Simulation summary

crystal & symmetry & functional & result \\
\hline
ordered Hf$_{0.8}$Ti$_{0.2}$C & #166 & r²SCAN & elastic shear modulus 191 GPa; Young's modulus 455 GPa \\
SrCaCrNbO6 & Pc & r2SCAN+U & K$_0$ 179 GPa \\